Relaxed structures from a DFT study of Co on Mg's site in Mg3CdTe4 (P-43m)

They can include metastable forms and reference structures, such as a clean host or a free molecule. Learned potentials proposed many of the starting structures, and made any amorphous part.

A periodic cell (Cd12CoMg35Te48, atomic moments summing to 2.6 μB), relaxed in r2SCAN+rVV10:
96
Lattice="6.4584 12.9167 6.4584 6.4584 6.4584 -12.9167 -6.4584 12.9167 -6.4584" pbc="T T T"
Te 1.535 21.095 -17.642
Mg 3.231 12.91 -16.137
Mg 3.192 19.401 -16.137
Te 4.794 27.446 -14.553
Te 4.828 14.532 -14.529
Te 1.628 17.733 -14.546
Cd 6.454 6.493 -12.877
Mg 3.262 9.687 -12.877
Cd 0.001 12.913 -12.91
Cd 6.456 12.885 -12.878
Mg -3.225 16.148 -12.917
Mg 3.228 16.143 -12.908
Cd -0.003 19.409 -12.947
Cd 6.458 19.379 -12.913
Mg 3.195 22.6 -12.944
Cd 6.453 25.832 -12.916
Te 1.65 14.531 -11.265
Te 8.09 14.551 -11.27
Te 4.822 17.743 -11.276
Te -1.625 17.759 -11.299
Te 1.629 21.013 -11.277
Te 8.097 21.014 -11.276
Te 4.808 24.187 -11.299
Te 8.093 27.46 -11.274
Te 4.919 11.192 -11.184
Mg 3.26 6.489 -9.689
Mg -0.004 9.689 -9.683
Co 6.454 9.682 -9.679
Mg -3.238 12.917 -9.677
Mg 3.26 12.885 -9.68
Mg 9.65 12.88 -9.683
Mg -0.007 16.142 -9.684
Mg 6.459 16.152 -9.681
Mg 3.225 19.377 -9.684
Mg 9.689 19.378 -9.679
Mg 6.458 22.609 -9.682
Mg 3.227 25.824 -9.69
Mg 6.456 29.056 -9.684
Te 4.909 8.181 -8.178
Te 7.994 11.189 -8.177
Te 1.629 11.283 -8.088
Te -1.662 14.562 -8.07
Te 4.825 14.553 -8.094
Te 1.63 17.74 -8.088
Te 8.094 17.744 -8.086
Te 4.821 21.013 -8.089
Te 11.281 21.017 -8.09
Te 1.633 24.197 -8.087
Te 8.111 24.188 -8.067
Te 4.821 27.459 -8.092
Cd 0.004 6.461 -6.463
Mg 3.258 9.691 -6.484
Cd -0.004 12.92 -6.454
Cd 6.46 12.886 -6.488
Mg 3.233 16.146 -6.456
Mg 9.685 16.145 -6.454
Cd 6.461 19.381 -6.454
Mg -3.236 9.691 -6.449
Mg -3.268 16.145 -6.417
Cd -0.006 19.374 -6.448
Mg 3.224 22.603 -6.449
Te 1.651 8.1 -4.839
Te -1.655 11.301 -4.81
Te 4.827 11.28 -4.821
Te 8.091 14.527 -4.842
Te 1.639 14.551 -4.821
Te -1.638 17.735 -4.814
Te 4.829 17.743 -4.82
Te 11.282 17.736 -4.817
Te 1.629 21.014 -4.808
Te 8.091 21.015 -4.817
Te 4.817 24.201 -4.815
Mg -0.001 3.229 -3.229
Mg 3.227 6.455 -3.226
Mg -0.005 9.684 -3.228
Mg 6.454 9.686 -3.221
Mg 3.233 12.914 -3.227
Mg 0.002 16.142 -3.227
Mg 6.475 16.146 -3.236
Mg 3.229 19.372 -3.225
Mg -0.012 22.603 -3.208
Te 1.63 4.819 -1.631
Te 4.817 8.092 -1.629
Te 1.634 11.28 -1.631
Te -1.638 14.551 -1.636
Te 4.831 14.556 -1.638
Te 1.633 17.738 -1.632
Te 8.115 17.758 -1.644
Te 4.816 21.015 -1.631
Te 1.617 24.218 -1.605
Mg 3.226 9.685 0.011
Cd 6.457 12.918 0.004
Mg 3.233 16.145 0.001
Te 4.824 11.284 1.642
Te 8.095 14.555 1.635
Te 4.828 17.743 1.633

A periodic cell (Cd6CoMg17Te24, charge +2, net moment 5 μB), relaxed in HSE06:
48
Lattice="6.4584 -6.4584 6.4584 6.4584 -6.4584 -6.4584 6.4584 12.9167 0" pbc="T T T"
Te 11.316 -1.673 -4.8
Te 8.081 1.643 -4.779
Te 11.301 4.811 -4.777
Te 7.948 -4.718 -4.704
Mg 9.722 -0.006 -3.283
Mg 9.659 6.46 -3.282
Mg 9.699 -6.48 -3.183
Co 6.456 -3.229 -3.228
Mg 12.942 3.172 -3.231
Te 4.945 -4.722 -1.729
Te 7.979 -1.74 -1.73
Te 11.308 -4.863 -1.625
Te 14.577 -1.65 -1.626
Te 11.284 1.593 -1.639
Te 4.802 1.66 -1.622
Te 14.576 4.796 -1.624
Te 8.101 4.851 -1.643
Cd 6.523 -6.498 0.011
Cd 13.029 -6.429 -0.02
Mg 9.722 -3.281 -0.001
Mg 3.198 -3.181 -0.002
Mg 16.153 -3.236 0.021
Cd 6.397 0.029 0.008
Cd 12.947 -0.011 -0.011
Cd 19.273 -0.041 -0.023
Mg 9.69 3.222 -0.043
Mg 16.144 3.167 0.013
Mg 3.235 3.284 0.016
Cd 6.441 6.452 -0.011
Te 8.112 -4.839 1.621
Te 4.806 -1.624 1.626
Te 11.262 -1.625 1.593
Te 8.116 1.592 1.583
Te 11.261 4.859 1.582
Te 8.116 8.078 1.594
Te 11.419 -8.194 1.743
Te 14.523 1.664 1.654
Mg 6.461 -3.232 3.21
Mg 12.895 -3.181 3.225
Mg 9.705 -0.001 3.225
Mg 6.52 3.192 3.228
Mg 12.857 3.255 3.223
Mg 9.676 6.453 3.225
Mg 9.679 -6.441 3.276
Te 8.068 -8.063 4.827
Te 4.829 -4.809 4.814
Te 8.094 -1.656 4.813
Te 11.27 1.636 4.834

A periodic cell (Cd6CoMg17Te24, charge +2, net moment 1 μB), relaxed in HSE06:
48
Lattice="6.4584 -6.4584 6.4584 6.4584 -6.4584 -6.4584 6.4584 12.9167 0" pbc="T T T"
Te 11.313 -1.667 -4.811
Te 8.084 1.632 -4.77
Te 11.3 4.825 -4.767
Te 8.035 -4.73 -4.692
Mg 9.716 -0.03 -3.261
Mg 9.665 6.482 -3.256
Mg 9.704 -6.482 -3.2
Co 6.463 -3.236 -3.248
Mg 12.946 3.175 -3.223
Te 4.897 -4.694 -1.733
Te 8.012 -1.753 -1.735
Te 8.102 4.848 -1.651
Te 11.287 -11.26 -1.635
Te 8.119 -8.115 -1.627
Te 11.305 -4.878 -1.612
Te 14.571 -1.651 -1.634
Te 11.28 1.596 -1.647
Te 4.801 1.652 -1.627
Mg 9.689 3.223 -0.051
Cd 6.519 -6.466 -0.021
Cd 13.008 -6.458 0.003
Mg 9.71 -3.269 -0.017
Mg 3.206 -3.192 -0.012
Mg 16.153 -3.235 0.018
Cd 6.399 -0.002 -0.023
Cd 12.934 -0.011 -0.009
Cd 19.296 -0.017 -0.006
Mg 16.15 3.192 0.03
Mg 3.234 3.26 0.023
Cd 6.454 6.452 -0.009
Te 8.106 -4.829 1.618
Te 4.811 -1.632 1.621
Te 11.261 -1.639 1.597
Te 8.107 1.589 1.576
Te 14.525 1.656 1.645
Te 11.271 4.862 1.575
Te 8.116 8.09 1.6
Te 11.34 -8.182 1.774
Mg 6.459 -3.23 3.203
Mg 12.89 -3.187 3.234
Mg 9.704 -0.005 3.221
Mg 6.5 3.187 3.23
Mg 12.877 3.26 3.227
Mg 9.677 6.458 3.22
Mg 9.676 -6.441 3.263
Te 8.073 -8.051 4.84
Te 8.096 -1.663 4.82
Te 11.276 1.638 4.828

A periodic cell (Cd6CoMg17Te24, charge +1, net moment 4 μB), relaxed in HSE06:
48
Lattice="6.4584 -6.4584 6.4584 6.4584 -6.4584 -6.4584 6.4584 12.9167 0" pbc="T T T"
Te 11.307 -1.659 -4.808
Te 8.082 1.641 -4.801
Te 11.297 4.812 -4.802
Te 7.983 -4.748 -4.727
Mg 9.687 -0.019 -3.266
Mg 9.693 6.471 -3.265
Mg 9.677 -6.464 -3.191
Co 6.457 -3.233 -3.23
Mg 12.938 3.193 -3.231
Te 4.937 -4.737 -1.716
Te 7.982 -1.726 -1.72
Te 11.304 -4.856 -1.625
Te 14.569 -1.645 -1.635
Te 11.277 1.598 -1.648
Te 4.808 1.656 -1.611
Te 8.106 4.849 -1.649
Te 14.57 4.796 -1.612
Cd 6.486 -6.467 -0.011
Cd 12.969 -6.47 0.009
Mg 9.686 -3.276 -0.02
Mg 3.234 -3.189 -0.017
Mg 16.15 -3.235 0.014
Cd 6.434 -0.002 -0.01
Cd 12.932 -0.012 -0.013
Cd 19.333 0.004 0.011
Mg 9.691 3.224 -0.03
Mg 16.165 3.189 0.024
Mg 3.214 3.262 0.025
Cd 6.454 6.457 -0.013
Te 8.112 -4.85 1.635
Te 4.808 -1.616 1.639
Te 11.26 -1.64 1.592
Te 8.107 1.604 1.593
Te 11.272 4.848 1.593
Te 8.118 8.091 1.594
Te 11.395 -8.17 1.727
Te 14.53 1.652 1.65
Mg 6.462 -3.233 3.219
Mg 12.897 -3.2 3.227
Mg 9.698 -0.003 3.218
Mg 6.5 3.192 3.228
Mg 12.879 3.259 3.228
Mg 9.683 6.456 3.219
Mg 9.702 -6.458 3.268
Te 8.076 -8.068 4.832
Te 4.826 -4.821 4.815
Te 8.099 -1.644 4.813
Te 11.274 1.634 4.825

A periodic cell (Cd6CoMg17Te24, net moment 3 μB), relaxed in HSE06:
48
Lattice="6.4584 -6.4584 6.4584 6.4584 -6.4584 -6.4584 6.4584 12.9167 0" pbc="T T T"
Cd 6.458 -6.427 -6.424
Te 11.301 -1.644 -4.819
Te 8.088 1.632 -4.812
Te 11.292 4.82 -4.812
Te 8.028 -4.759 -4.745
Mg 9.668 -6.447 -3.219
Co 6.458 -3.232 -3.225
Mg 9.67 -0.033 -3.236
Mg 12.933 3.21 -3.231
Mg 9.71 6.486 -3.236
Te 4.892 -4.753 -1.701
Te 8.028 -1.711 -1.704
Te 8.104 4.838 -1.652
Te 11.299 -4.855 -1.616
Te 1.622 -1.61 -1.618
Te 14.561 -1.647 -1.643
Te 4.812 1.646 -1.617
Te 11.278 1.608 -1.65
Te 14.567 4.805 -1.62
Mg 9.713 -9.695 0.032
Cd 12.923 -6.498 0.034
Cd 6.464 -6.434 -0.04
Mg 3.251 -3.215 -0.027
Mg 9.668 -3.249 -0.028
Mg 16.149 -3.234 0.01
Cd 6.458 -0.035 -0.039
Cd 12.923 -0.011 -0.011
Mg 3.208 3.231 0.033
Mg 9.69 3.224 -0.022
Cd 6.462 6.456 -0.01
Te 8.103 -4.842 1.636
Te 4.815 -1.621 1.637
Te 11.266 -1.643 1.607
Te 8.095 1.609 1.598
Te 14.537 1.637 1.638
Te 11.284 4.841 1.598
Te 8.113 8.093 1.608
Te 11.349 -8.161 1.714
Mg 9.71 -6.473 3.239
Mg 6.461 -3.232 3.223
Mg 12.902 -3.219 3.228
Mg 9.691 -0.002 3.218
Mg 6.472 3.194 3.226
Mg 12.907 3.256 3.225
Mg 9.692 6.455 3.218
Te 4.824 -4.825 4.824
Te 8.099 -1.64 4.823
Te 11.282 1.638 4.818

A periodic cell (Cd6CoMg17Te24, charge -1, net moment 2 μB), relaxed in HSE06:
48
Lattice="6.4584 -6.4584 6.4584 6.4584 -6.4584 -6.4584 6.4584 12.9167 0" pbc="T T T"
Cd 6.51 -6.424 -6.408
Te 8.093 -4.805 -4.76
Te 11.288 -1.63 -4.813
Te 8.09 1.626 -4.817
Te 11.288 4.829 -4.811
Co 6.484 -3.268 -3.358
Mg 9.687 -6.465 -3.232
Mg 9.625 -0.059 -3.187
Mg 12.93 3.223 -3.226
Mg 9.748 6.516 -3.186
Te 7.984 -1.755 -1.751
Te 4.921 -4.702 -1.742
Te 11.286 -11.282 -1.606
Te 11.288 -4.841 -1.611
Te 1.632 -1.626 -1.625
Te 14.555 -1.644 -1.638
Te 4.828 1.64 -1.622
Te 11.271 1.615 -1.645
Te 8.106 4.836 -1.649
Te 14.556 4.813 -1.615
Cd 6.413 -6.383 -0.085
Mg 3.29 -3.246 -0.051
Mg 9.619 -3.209 -0.058
Cd 6.506 -0.078 -0.081
Mg 16.15 -3.232 0.02
Cd 12.912 -0.005 0.004
Mg 3.213 3.2 0.036
Mg 9.688 3.227 0
Cd 6.469 6.452 0.005
Mg 9.722 -9.65 0.054
Cd 12.858 -6.515 0.07
Te 8.085 -4.829 1.628
Te 4.838 -1.635 1.63
Te 11.255 -1.644 1.616
Te 8.084 1.613 1.611
Te 14.55 1.625 1.639
Te 11.292 4.845 1.608
Te 8.118 8.099 1.621
Te 11.316 -8.145 1.741
Mg 9.7 -6.461 3.218
Mg 6.462 -3.233 3.233
Mg 12.905 -3.228 3.223
Mg 9.674 -0.005 3.234
Mg 6.453 3.199 3.229
Mg 12.923 3.25 3.22
Mg 9.704 6.463 3.234
Te 11.286 1.637 4.822
Te 8.089 -1.634 4.851

A periodic cell (Cd6CoMg17Te24, charge +3), relaxed in HSE06:
48
Lattice="6.4584 -6.4584 6.4584 6.4584 -6.4584 -6.4584 6.4584 12.9167 0" pbc="T T T"
Te 11.331 -1.682 -4.791
Te 8.051 1.648 -4.759
Te 11.302 4.807 -4.755
Te 7.835 -4.61 -4.604
Mg 9.729 0 -3.327
Mg 9.633 6.465 -3.321
Mg 9.676 -6.473 -3.15
Co 6.438 -3.216 -3.207
Mg 12.946 3.146 -3.229
Te 5.041 -4.621 -1.827
Te 7.85 -1.831 -1.831
Te 11.262 1.58 -1.652
Te 8.104 4.871 -1.651
Te 11.273 -11.253 -1.647
Te 11.3 -4.873 -1.612
Te 14.57 -1.652 -1.62
Te 4.781 1.683 -1.613
Te 14.57 4.787 -1.615
Mg 9.685 3.228 -0.064
Cd 6.541 -6.517 0.03
Cd 13.046 -6.43 -0.016
Mg 9.714 -3.307 0.005
Mg 16.138 -3.236 0.031
Mg 3.185 -3.141 0.003
Cd 12.923 -0.022 -0.024
Cd 19.209 -0.037 -0.022
Cd 6.345 0.069 0.038
Mg 16.129 3.137 0.029
Mg 3.22 3.329 0.03
Cd 6.445 6.466 -0.019
Te 8.104 -4.842 1.627
Te 4.789 -1.609 1.637
Te 11.229 -1.625 1.58
Te 8.122 1.586 1.565
Te 11.241 4.872 1.568
Te 8.133 8.083 1.578
Te 14.485 1.676 1.663
Te 11.494 -8.284 1.845
Mg 6.453 -3.224 3.215
Mg 12.875 -3.147 3.231
Mg 9.706 0.013 3.229
Mg 6.53 3.172 3.237
Mg 12.832 3.282 3.237
Mg 9.66 6.451 3.227
Mg 9.673 -6.432 3.311
Te 8.05 -8.037 4.847
Te 8.084 -1.651 4.812
Te 11.261 1.646 4.844

A periodic cell (Cd6CoMg17Te24, charge +3), relaxed in HSE06:
48
Lattice="6.4584 -6.4584 6.4584 6.4584 -6.4584 -6.4584 6.4584 12.9167 0" pbc="T T T"
Te 11.337 -1.657 -4.796
Te 8.071 1.632 -4.764
Te 11.284 4.827 -4.76
Te 8.037 -4.69 -4.678
Mg 9.725 0.003 -3.271
Mg 9.633 6.458 -3.264
Mg 9.707 -6.469 -3.191
Co 6.439 -3.223 -3.225
Mg 12.931 3.187 -3.224
Te 4.85 -4.685 -1.765
Te 8.04 -1.769 -1.772
Te 11.265 -11.249 -1.631
Te 11.318 -4.89 -1.588
Te 14.571 -1.653 -1.622
Te 4.804 1.648 -1.637
Te 11.283 1.605 -1.637
Te 8.079 4.848 -1.639
Te 14.549 4.82 -1.64
Mg 9.681 3.229 -0.059
Cd 6.515 -6.484 -0.003
Cd 13.025 -6.46 0.013
Mg 9.716 -3.275 -0.011
Mg 3.181 -3.177 -0.007
Mg 16.139 -3.234 0.038
Cd 6.378 0.032 0.001
Cd 12.909 -0.03 -0.032
Cd 19.239 -0.008 0.004
Mg 16.111 3.192 0.012
Mg 3.246 3.276 0.012
Cd 6.454 6.477 -0.027
Te 8.078 -4.815 1.612
Te 4.815 -1.635 1.619
Te 11.256 -1.628 1.617
Te 8.118 1.586 1.569
Te 11.243 4.875 1.569
Te 8.102 8.09 1.616
Te 14.48 1.659 1.659
Te 11.305 -8.206 1.771
Mg 6.45 -3.225 3.218
Mg 12.886 -3.189 3.233
Mg 9.694 0.008 3.233
Mg 6.502 3.165 3.24
Mg 12.851 3.29 3.24
Mg 9.669 6.456 3.228
Mg 9.647 -6.435 3.268
Te 8.092 -1.66 4.826
Te 11.257 1.652 4.841
Te 8.038 -8.023 4.866

A periodic cell (Cd6CoMg17Te24, charge -3), relaxed in HSE06:
48
Lattice="6.4584 -6.4584 6.4584 6.4584 -6.4584 -6.4584 6.4584 12.9167 0" pbc="T T T"
Te 11.24 -1.636 -4.831
Te 11.32 4.851 -4.846
Te 7.914 -4.614 -4.631
Mg 9.585 -6.377 -3.33
Co 6.465 -3.235 -3.229
Mg 12.872 -3.226 -3.226
Mg 9.56 -0.088 -3.158
Mg 6.443 3.186 -3.219
Mg 12.935 3.263 -3.219
Mg 9.823 6.54 -3.161
Te 5.017 -4.622 -1.835
Te 7.911 -1.844 -1.832
Te 11.233 -4.803 -1.658
Te 1.691 -1.665 -1.663
Te 8.116 4.831 -1.654
Te 11.308 -11.286 -1.611
Te 8.11 -8.075 -1.619
Te 14.549 -1.642 -1.625
Te 4.81 1.608 -1.619
Te 11.265 1.621 -1.649
Mg 3.357 -3.294 -0.086
Mg 9.565 -3.175 -0.083
Cd 6.58 -0.116 -0.108
Cd 12.8 6.565 -0.106
Cd 12.918 0.018 0.026
Mg 9.689 3.228 0.021
Cd 6.464 6.429 0.023
Mg 9.793 -9.586 0.054
Cd 12.709 -6.562 0.063
Mg 16.149 -3.234 0.053
Cd 0.215 0.094 0.058
Mg 3.127 3.124 0.052
Te 8.103 -4.852 1.626
Te 14.52 -4.859 1.616
Te 4.815 -1.611 1.624
Te 11.264 -1.647 1.626
Te 14.598 1.631 1.628
Te 8.115 8.097 1.626
Te 8.085 1.648 1.657
Te 11.292 4.808 1.66
Te 11.468 -8.312 1.831
Mg 9.793 -6.546 3.125
Mg 6.458 -3.231 3.199
Mg 9.664 -0.02 3.247
Mg 12.963 3.22 3.231
Mg 9.713 6.474 3.251
Te 8.07 -1.634 4.845
Te 11.29 1.632 4.831

A periodic cell (Cd6CoMg17Te24, charge -3, net moment 2 μB), relaxed in HSE06:
48
Lattice="6.4584 -6.4584 6.4584 6.4584 -6.4584 -6.4584 6.4584 12.9167 0" pbc="T T T"
Te 8.053 -4.745 -4.76
Te 11.253 -1.655 -4.799
Te 8.068 1.629 -4.829
Te 11.286 4.808 -4.818
Mg 9.642 -6.431 -3.259
Co 6.563 -3.238 -3.238
Mg 12.891 -3.235 -3.209
Mg 9.629 -0.03 -3.214
Mg 12.929 3.235 -3.226
Mg 9.756 6.5 -3.213
Te 4.909 -4.698 -1.774
Te 8.025 -1.695 -1.713
Te 11.261 1.636 -1.668
Te 8.125 4.816 -1.685
Te 8.103 -8.1 -1.626
Te 11.263 -4.831 -1.632
Te 14.559 -1.657 -1.649
Te 4.804 1.644 -1.638
Cd 6.388 -6.382 -0.074
Mg 3.29 -3.265 -0.054
Mg 9.734 -9.661 0.029
Mg 9.631 -3.208 -0.046
Mg 16.144 -3.236 0.024
Cd 0.114 -0.003 0.012
Cd 6.517 -0.034 -0.007
Cd 12.915 -0.006 0.013
Mg 3.191 3.206 0.016
Mg 9.694 3.236 0
Cd 6.469 6.438 0.014
Cd 12.795 -6.543 0.073
Te 8.108 -4.823 1.635
Te 11.234 -1.661 1.649
Te 4.788 -1.645 1.65
Te 14.569 1.641 1.641
Te 11.289 4.825 1.631
Te 8.131 8.119 1.645
Te 8.106 1.683 1.671
Te 11.338 -8.251 1.772
Mg 9.741 -6.499 3.178
Mg 6.452 -3.232 3.215
Mg 12.9 -3.239 3.229
Mg 9.673 0.006 3.248
Mg 12.924 3.225 3.21
Mg 9.704 6.457 3.24
Te 4.835 -4.823 4.822
Te 8.075 -1.633 4.822
Te 11.286 1.651 4.815
Te 14.59 4.777 4.765

A periodic cell (Cd6CoMg17Te24, charge -2, net moment 1 μB), relaxed in HSE06:
48
Lattice="6.4584 -6.4584 6.4584 6.4584 -6.4584 -6.4584 6.4584 12.9167 0" pbc="T T T"
Te 8.038 -4.769 -4.759
Te 11.267 -1.645 -4.809
Te 8.064 1.626 -4.831
Te 11.284 4.808 -4.818
Mg 9.648 -6.437 -3.254
Co 6.574 -3.241 -3.228
Mg 12.899 -3.239 -3.208
Mg 9.632 -0.03 -3.211
Mg 12.928 3.232 -3.225
Mg 9.747 6.498 -3.207
Te 4.916 -4.717 -1.757
Te 8.026 -1.691 -1.703
Te 11.265 1.634 -1.652
Te 8.102 4.828 -1.661
Te 8.105 -8.104 -1.615
Te 11.277 -4.845 -1.617
Te 14.56 -1.645 -1.646
Te 4.795 1.645 -1.635
Cd 6.416 -6.382 -0.082
Mg 3.293 -3.259 -0.057
Mg 9.744 -9.664 0.04
Mg 9.632 -3.213 -0.047
Mg 16.142 -3.236 0.018
Cd 0.088 0.001 0.014
Cd 6.503 -0.026 -0.021
Cd 12.914 -0.004 0.005
Mg 3.181 3.2 0.031
Mg 9.69 3.243 0.001
Cd 6.463 6.444 0.012
Cd 12.826 -6.544 0.069
Te 8.101 -4.835 1.633
Te 4.802 -1.639 1.644
Te 11.243 -1.645 1.632
Te 14.56 1.634 1.636
Te 11.295 4.846 1.61
Te 8.117 8.104 1.623
Te 8.103 1.673 1.658
Te 11.365 -8.228 1.756
Mg 9.739 -6.506 3.181
Mg 6.449 -3.234 3.218
Mg 12.887 -3.237 3.228
Mg 9.671 0.007 3.239
Mg 12.92 3.232 3.204
Mg 9.701 6.465 3.227
Te 4.83 -4.829 4.823
Te 8.078 -1.631 4.828
Te 11.286 1.642 4.82
Te 14.576 4.786 4.78

A periodic cell (Cd6CoMg17Te24, charge +2, net moment 1 μB), relaxed in HSE06:
48
Lattice="6.4584 -6.4584 6.4584 6.4584 -6.4584 -6.4584 6.4584 12.9167 0" pbc="T T T"
Te 8.092 1.63 -4.765
Te 11.292 4.827 -4.763
Te 8.05 -4.726 -4.673
Mg 9.749 -0.027 -3.282
Mg 9.634 6.481 -3.277
Mg 9.732 -6.497 -3.199
Co 6.465 -3.234 -3.241
Mg 12.944 3.18 -3.225
Te 4.873 -4.687 -1.76
Te 8.044 -1.762 -1.761
Te 11.275 -11.249 -1.614
Te 8.114 -8.107 -1.632
Te 11.337 -4.911 -1.598
Te 14.573 -1.656 -1.636
Te 4.808 1.647 -1.634
Te 11.286 1.597 -1.646
Te 8.098 4.85 -1.648
Cd 6.5 -6.447 -0.055
Cd 6.422 -0.023 -0.062
Cd 13.02 -6.495 0.045
Mg 9.726 -3.297 -0.028
Mg 3.19 -3.169 -0.023
Mg 16.153 -3.235 0.018
Cd 12.922 -0.026 -0.016
Cd 19.284 0.024 0.038
Mg 9.69 3.223 -0.049
Mg 16.12 3.193 0.042
Mg 3.263 3.257 0.035
Cd 6.465 6.469 -0.014
Te 8.083 -4.823 1.604
Te 4.834 -1.637 1.604
Te 11.253 -1.646 1.593
Te 8.115 1.567 1.561
Te 14.482 1.661 1.647
Te 4.897 4.785 1.649
Te 11.262 4.884 1.561
Te 8.122 8.098 1.599
Te 11.326 -8.192 1.796
Mg 6.458 -3.228 3.221
Mg 12.893 -3.186 3.228
Mg 9.702 -0.01 3.226
Mg 6.518 3.156 3.234
Mg 12.856 3.289 3.231
Mg 9.678 6.463 3.227
Mg 9.645 -6.426 3.268
Te 8.106 -1.673 4.84
Te 11.273 1.642 4.826
Te 8.037 -8.022 4.856

A periodic cell (Cd6CoMg17Te24, charge +2, net moment 3 μB), relaxed in HSE06:
48
Lattice="6.4584 -6.4584 6.4584 6.4584 -6.4584 -6.4584 6.4584 12.9167 0" pbc="T T T"
Te 11.331 -1.656 -4.796
Te 8.09 1.632 -4.79
Te 11.29 4.82 -4.79
Te 8.023 -4.744 -4.728
Mg 9.713 -0.014 -3.265
Mg 9.668 6.466 -3.266
Mg 9.704 -6.463 -3.2
Co 6.462 -3.233 -3.235
Mg 12.933 3.202 -3.224
Te 4.895 -4.727 -1.723
Te 8.022 -1.734 -1.725
Te 11.277 -11.265 -1.631
Te 8.117 -8.107 -1.628
Te 11.326 -4.875 -1.606
Te 14.573 -1.647 -1.629
Te 4.807 1.646 -1.625
Te 11.285 1.603 -1.637
Te 8.099 4.845 -1.641
Cd 6.505 -6.461 -0.035
Cd 12.994 -6.484 0.023
Mg 9.707 -3.269 -0.034
Mg 3.211 -3.191 -0.036
Mg 16.151 -3.236 0.018
Cd 6.419 -0.008 -0.035
Cd 12.927 -0.021 -0.019
Cd 19.31 0.015 0.024
Mg 9.689 3.223 -0.042
Mg 16.141 3.197 0.028
Mg 3.24 3.254 0.027
Cd 6.46 6.464 -0.018
Te 8.104 -4.837 1.623
Te 4.813 -1.626 1.623
Te 11.265 -1.649 1.614
Te 8.109 1.589 1.58
Te 11.268 4.865 1.578
Te 8.113 8.103 1.614
Te 11.351 -8.175 1.733
Te 14.507 1.648 1.659
Mg 6.458 -3.232 3.207
Mg 12.904 -3.209 3.232
Mg 9.695 -0.006 3.219
Mg 6.508 3.174 3.232
Mg 12.869 3.273 3.229
Mg 9.684 6.458 3.219
Mg 9.678 -6.456 3.264
Te 8.049 -8.049 4.844
Te 8.101 -1.661 4.825
Te 11.271 1.634 4.83

A periodic cell (Cd6CoMg17Te24, charge +3), relaxed in DD-RSH-CAM with forces of up to 0.12 eV/Å left:
48
Lattice="6.4584 -6.4584 6.4584 6.4584 -6.4584 -6.4584 6.4584 12.9167 0" pbc="T T T"
Cd 12.853 6.497 -6.389
Te 11.333 -1.647 -4.76
Te 8.083 1.657 -4.752
Te 11.272 4.768 -4.793
Te 7.999 -4.794 -4.612
Mg 9.75 0.04 -3.255
Mg 9.625 6.413 -3.314
Mg 9.723 -6.509 -3.184
Co 6.488 -3.178 -3.24
Mg 12.973 3.206 -3.241
Te 4.905 -4.704 -1.919
Te 8.03 -1.647 -1.781
Te 11.266 -11.257 -1.61
Te 8.134 -8.133 -1.596
Te 14.577 -1.637 -1.622
Te 11.311 1.642 -1.64
Te 4.736 1.661 -1.562
Te 8.091 4.83 -1.629
Te 11.309 -4.901 -1.548
Mg 3.25 -3.158 -0.155
Cd 6.484 -6.401 -0.123
Mg 9.66 -3.222 -0.091
Cd 6.46 0.004 -0.069
Mg 16.141 -3.265 -0.003
Cd 12.885 -0.044 -0.032
Mg 9.691 3.213 -0.041
Cd 6.449 6.456 -0.021
Cd 12.972 -6.502 0.105
Mg 16.146 3.189 0.075
Mg 3.188 3.254 0.105
Te 11.273 4.907 1.544
Te 8.069 -4.781 1.599
Te 11.234 -1.658 1.635
Te 4.808 -1.633 1.593
Te 8.11 1.594 1.625
Te 8.177 8.139 1.56
Te 14.473 1.642 1.663
Te 11.302 -8.172 1.886
Mg 6.441 -3.206 3.214
Mg 6.471 3.147 3.249
Mg 12.828 3.275 3.205
Mg 9.679 6.461 3.19
Mg 9.587 -6.393 3.29
Mg 12.853 -3.238 3.259
Mg 9.675 -0.026 3.259
Te 11.259 1.624 4.824
Te 14.444 4.868 4.83
Te 8.072 -1.676 4.875

A periodic cell (Cd6CoMg17Te24, charge +3, net moment 2 μB), relaxed in DD-RSH-CAM with forces of up to 0.10 eV/Å left:
48
Lattice="6.4584 -6.4584 6.4584 6.4584 -6.4584 -6.4584 6.4584 12.9167 0" pbc="T T T"
Te 8.105 -4.791 -4.805
Te 11.356 -1.611 -4.758
Te 11.299 4.798 -4.837
Te 8.128 1.623 -4.7
Co 6.583 -3.229 -3.262
Mg 9.64 6.343 -3.307
Mg 9.673 -6.411 -3.2
Mg 12.916 -3.257 -3.154
Mg 6.432 3.201 -3.168
Mg 12.933 3.242 -3.238
Mg 9.758 -0.026 -3.149
Te 4.787 -4.725 -1.879
Te 8.073 -8.046 -1.653
Te 11.273 -11.257 -1.641
Te 8.095 -1.708 -1.643
Te 14.603 -1.642 -1.607
Te 4.747 1.601 -1.605
Te 11.331 1.689 -1.553
Te 8.073 4.829 -1.624
Te 11.292 -4.884 -1.539
Mg 9.617 9.734 -0.219
Mg 9.676 -9.662 -0.087
Cd 6.515 0.029 -0.112
Cd 12.894 -12.874 0.022
Cd 13.086 -6.414 0.007
Mg 9.7 -3.25 0.039
Mg 16.15 -3.269 0.038
Cd 12.855 -0.142 -0.034
Mg 9.604 3.207 0.024
Cd 6.459 6.497 -0.008
Cd 12.894 6.462 -0.026
Mg 3.281 3.27 0.07
Te 8.039 -4.808 1.597
Te 4.7 -1.725 1.646
Te 14.529 1.732 1.638
Te 11.181 4.894 1.565
Te 8.173 8.19 1.604
Te 11.261 -8.201 1.747
Te 11.265 -1.661 1.696
Te 8.033 1.571 1.677
Mg 9.609 -6.431 3.216
Mg 6.472 -3.239 3.25
Mg 12.758 3.292 3.192
Mg 9.668 6.5 3.231
Mg 9.675 -0.012 3.271
Te 14.44 4.87 4.74
Te 11.259 1.638 4.826
Te 8.108 -1.69 4.858
